DFT results

compound  space group  case  method  remark  defect formation energy [eV]
Hf₄MgN₅  I4/m, tetragonal  neutral Nᵢ defect, 30-atom supercell, referenced to the pure elements  HSE06  doubtful: it includes the strain energy of another functional's geometry  3.67
Ta6NbMo  Cmmm  neutral Nb-on-Ta antisite (next to 8 Ta), 32-atom cell, from the pure elements  PET-OMAD-S (machine-learned potential)  -  0.00
Bi₂CaO₆  P-31m, trigonal  neutral Heᵢ defect, 27-atom supercell, referenced to the pure elements  LAK  doubtful: it includes the strain energy of another functional's geometry  0.71
Zn₄MgS₃Te₂  Cm, monoclinic  neutral Cuᵢ defect, 30-atom supercell, referenced to the pure elements  SCAN+rVV10  doubtful: it includes the strain energy of another functional's geometry  1.81
AlNiCoFe  F-43m, cubic  neutral Ni_{Fe} defect, 32-atom supercell, referenced to the pure elements  HSE06  doubtful: it includes the strain energy of another functional's geometry  0.64
Hg₂Cd₄Se₅Te  Cm, monoclinic  neutral V_{Se} defect (site 3 of 5), 36-atom supercell, referenced to the pure elements  PBEsol  -  2.04
IrMg₂Si₂  P4/mbm, tetragonal  neutral V_{Si} defect, 40-atom supercell, referenced to the pure elements  LDA  -  2.65
NiNa₂KO₂  I4/mmm, tetragonal  neutral V_{K} defect, 30-atom supercell, referenced to the pure elements  LDA  doubtful: it includes the strain energy of another functional's geometry  1.33
SnIn₄Ag₃  P3m1, trigonal  neutral Sn_{Ag} defect (site 1 of 3), 32-atom supercell, referenced to the pure elements  HSE06  doubtful: it includes the strain energy of another functional's geometry  0.21
Ru₃TaBa₄O₁₂  R-3m, rhombohedral  neutral V_{O} defect (next to 2 Ru), 40-atom supercell, referenced to the pure elements  r²SCAN+D3(BJ)  doubtful: it includes the strain energy of another functional's geometry  3.74
RhMnTiHf  P4mm, tetragonal  neutral Rh_{Hf} defect, 32-atom supercell, referenced to the pure elements  r²SCAN  -  1.39
Ga₂Pt₂Rh  P-3m1, trigonal  neutral Ga_{Pt} defect, 45-atom supercell, referenced to the pure elements  r²SCAN-L  doubtful: it includes the strain energy of another functional's geometry  1.54